According to transition-state theory on rev-vdW-DF2//r2SCAN+rVV10, Mo(CO)6 adsorbed on a full inhibitor layer of butyltrihydroxysilane (bound by Si(nBu)(OH)3 → SiC4H11O3* + ½ H2; 5.4 per nm²), less one molecule per cell, on bare tungsten(110) (lateral cell area: 1.48 nm²) (remark: not checked against measurements; the reference layer relaxed to a lower form; with estimated vibrations) has an Arrhenius desorption activation energy of the intact molecule at 250 °C of 0.36 eV, a decadic logarithm of the molecular desorption rate constant in s⁻¹ at 150 °C of 12.1 and a decadic logarithm of the molecular desorption rate constant in s⁻¹ at 250 °C of 12.9. According to transition-state theory on rev-vdW-DF2//r2SCAN+rVV10, bis(acetylacetonato)dicarbonylruthenium adsorbed on amorphous MoO3 with 4.1 × 10¹⁴ OH/cm² (model of Mo native oxide) (lateral cell area: 1.46 nm²) (remark: not checked against measurements; one patch of a glass that a learned potential made) has an Arrhenius desorption activation energy of the intact molecule at 250 °C of 0.97 eV, a decadic logarithm of the molecular desorption rate constant in s⁻¹ at 150 °C of 8.2, a decadic logarithm of the molecular desorption rate constant in s⁻¹ at 250 °C of 10.5, a decadic logarithm of the molecular desorption rate constant in s⁻¹ at 350 °C of 12.0 and a decadic logarithm of the molecular desorption rate constant in s⁻¹ at 450 °C of 13.0.